Computed values

compound	symmetry	system	method	remark	result
ZnBeGe2N4(110) surface	I-4	-	r2SCAN	from the mean of two faces 0.6 eV apart	depth of the conduction band minimum below the vacuum level in semilocal DFT 3.37 eV; ionization energy (IE) calculated with a semilocal XC functional 6.32 eV
β-trizinc bis(orthophosphate)	-	-	HSE06	-	theoretical Eg^dir 5.55 eV
CrAl15Sb12As4	R3m	-	HSEsol	-	density ρ 4.23 g cm⁻³; energy relative to competing phases 72 meV/atom
CuCdGaS3	Cc	-	r²SCAN+rVV10	-	density ρ 4.64 g cm⁻³; energy relative to competing phases 25 meV/atom; cohesive energy per atom 3.67 eV per atom
CeRhAsN	P4/nmm	-	r2SCAN	-	bulk modulus K 97 GPa
Li2CuPS4	I-4	-	derived from HSE06, and from the study of self-trapping (r²SCAN, with the carrier's self-interaction removed), with any spin-orbit correction	-	theoretical Eg (incl. any SOC shift) − STH level depth 3.12 eV
TbMgAg	P-62m	-	r2SCAN	-	bulk modulus K 62 GPa
LaMg2Ni9	R-3m	(02-21) surface	RPBE	-	adsorption energy of atomic hydrogen at the GGA-RPBE level -0.637 eV; RPBE Ead(CO) -2.04 eV; energy of adsorption of H minus that of CO using the Hammer–Hansen–Nørskov revised PBE (RPBE) functional 1.41 eV
Ti3C2Sb	P63/mmc	-	PBEsol	-	total magnetic moment per atom 0.0 Bohr magnetons per atom
tristrontium diarsenate	R-3m	-	HSE06	-	theoretical VBM–CBM gap 6.2 eV
ZrVGe	I4/mmm	-	PBEsol	-	G 78 GPa; modulus of elasticity 200 GPa
Ho3Pd8Sb4	Fm-3m	-	r2SCAN	-	formation energy of the most stable exchange antisite pair 1.54 eV